Calculated properties

We ran DFT-PBEsol on SrMgC4 (Cmmm) and found that its theoretical minimum direct energy gap is 2.555 eV.

We ran DFT-r2SCAN on NbTaMg4N6 (C2) and found that its hole eff. mass (directional harmonic avg.) is 0.639 mₑ, its maximum zone-centre vibrational frequency of the computational cell is 807.4 1/cm and its formation energy referenced to the C2/c phases of Mg2TaN3 and Mg2NbN3 is 0.159 meV atom⁻¹.